{"compound": "BaSrGa", "space_group": "F-43m", "method": "PET-MAD-S 1.6 (machine-learned potential)", "shear modulus (VRH average) [GPa]": 8.67, "polycrystalline Young's modulus (Hill) [GPa]": 22.01, "elastic constant C11 [GPa]": 40.15, "elastic constant C12 [GPa]": 3.80, "elastic constant C44 [GPa]": 5.01, "ν (Hill average)": 0.270}
{"compound": "CaV₂Ga₄", "space_group": "#139", "method": "PBEsol", "K_0 [GPa]": 112}
{"compound": "Hf₂SnPtSe₈", "space_group": "#10", "system": "+2.4% uniaxial strain along [100]", "method": "r²SCAN+rVV10", "theoretical energy band gap [eV]": 0.00}
{"compound": "Na₂AgCl₃", "space_group": "#71", "system": "+2% biaxial strain in the (001) plane", "method": "PET-OMat-S+D3(BJ) (machine-learned potential)", "remark": "without LO-TO splitting", "highest-frequency Γ mode without LO–TO splitting [cm^-1]": 184}
{"compound": "K₂H₆GeO₆", "space_group": "#148", "system": "on the lattice of K2H6PbO6", "method": "HSE06", "theoretical energy band gap [eV]": 5.87}
{"compound": "Ga₅PBi₃Sb", "space_group": "#160", "method": "PBEsol", "remark": "without LO-TO splitting", "highest-frequency Γ mode without LO–TO splitting [cm^-1]": 322}
{"compound": "ordered CuIn₀.₅Al₀.₅O₂", "space_group": "#10", "method": "LDA", "isotropic aggregate V_S [km/s]": 3.090, "θ_D from elastic constants [K]": 459.4}
{"compound": "CsRbLiBi", "space_group": "#11", "method": "r²SCAN+D3(BJ)-ATM", "electron band mass [m0]": 0.17}
{"compound": "Zr₂MgAl", "space_group": "#47", "method": "r2SCAN", "crystallographic density D_x [g/cm³]": 4.723, "average nearest-neighbour interatomic distance [Å]": 3.025, "length of lattice vector a [Å]": 3.100, "cell parameter along the b axis [Å]": 4.155, "c-axis lattice parameter [Å]": 6.379, "average Mg-site bond length (12 nearest neighbors) [Å]": 3.103}
{"compound": "AgInSe₂", "space_group": "#166", "system": "-1.5% biaxial strain in the (11-20) plane", "method": "r2SCAN", "length of lattice vector a [Å]": 3.933, "c-axis lattice parameter [Å]": 19.60, "crystallographic density D_x [g/cm³]": 7.122, "average nearest-neighbour interatomic distance [Å]": 2.764, "minimum first-shell coordination distance d_min of Se [Å]": 2.744, "longest Se bond length in the first coordination shell [Å]": 2.856, "experimental value": "AgInSe2 (α-NaFeO2 type, R-3m): a = 3.947, c = 19.884 Å (300 K, high-pressure phase, metastable at 1 bar); unstrained AgInSe2 (chalcopyrite, I-42d): density 5.81 g/cm³ (X-ray)"}
{"compound": "SrIn2Se4", "space_group": "I422", "method": "PBEsol", "average ε_∞": 7.370, "n_∞ (orientational average)": 2.715, "double refraction (n_e − n_o)": 0.439}
{"compound": "TiS2", "space_group": "P21/c", "method": "r²SCANh", "theoretical energy band gap [eV]": 0.86, "experimental value": "TiS2 (C6 (CdI2 type), P-3m1): optical gap 0.7 eV (298 K, near-stoichiometric, slightly Ti-rich)"}
{"compound": "Sr₂CuInO₃S", "space_group": "#129", "system": "+1.6% biaxial strain in the (001) plane, other dimensions held", "method": "SevenNet-0 (machine-learned potential)", "remark": "without LO-TO splitting", "highest-frequency Γ mode without LO–TO splitting [cm^-1]": 561}
{"compound": "SrLi6F8", "space_group": "R-3", "method": "r2SCAN", "electron band mass [m0]": 0.69}
{"compound": "In₅PN₂Sb₂", "space_group": "#12", "method": "r2SCAN", "remark": "doubtful: it relaxed to a cell whose proportions differ from the given one's by over 8%; without LO-TO splitting", "highest-frequency Γ mode without LO–TO splitting [cm^-1]": 404}
{"compound": "NaLuTe₂", "space_group": "#166", "system": "on the lattice of NaLaTe2", "method": "HSE06", "theoretical energy band gap [eV]": 2.29}
{"compound": "TiVTaS₆", "space_group": "#156", "method": "rVV10", "enthalpy of formation [eV atom⁻¹]": -1.18}
{"compound": "ordered Cd₀.₇₅Zn₀.₂₅Se₀.₂₅Te₀.₇₅", "space_group": "#160", "method": "Stillinger-Weber (force field)", "K_0 [GPa]": 49}
{"compound": "Al₃As₂Sb", "space_group": "#44", "system": "+3% biaxial strain in the (010) plane", "method": "HSE06", "theoretical energy band gap [eV]": 1.72}
{"compound": "tetragonal SrMoO₄", "system": "+1.5% biaxial strain in the (001) plane", "method": "r2SCAN", "lowest optical-branch frequency at the BZ center (negative for an imaginary mode) [cm^-1]": 101.3, "average ε_∞": 3.423, "n_∞ (orientational average)": 1.850, "double refraction (n_e − n_o)": -0.002, "experimental value": "unstrained SrMoO4 (I41/a): refractive index 1.91 (at 589 nm)"}
{"compound": "PbZn₃Se₄", "space_group": "#160", "method": "r2SCAN", "enthalpy of formation [eV atom⁻¹]": -0.70}
{"compound": "RuPd₅", "space_group": "#189", "system": "+3% uniaxial strain along [11-20]", "method": "LDA", "density of states within about 0.2 eV of the Fermi energy [states/eV per atom]": 1.941, "E_strained − E_unstrained [meV atom⁻¹]": 8.284, "σ (uniaxial, tension positive) [GPa]": 6.123}
{"compound": "Bi2GeO5", "space_group": "Cmc21", "method": "PBEsol", "remark": "without LO-TO splitting", "highest-frequency Γ mode without LO–TO splitting [cm^-1]": 799}
{"compound": "Hf2ZrS6", "space_group": "Cm", "system": "+2% uniaxial strain along [100]", "method": "r²SCAN+D3(BJ)-ATM+SOC", "E_strained − E_unstrained [meV atom⁻¹]": 2.794, "σ (uniaxial, tension positive) [GPa]": 2.033}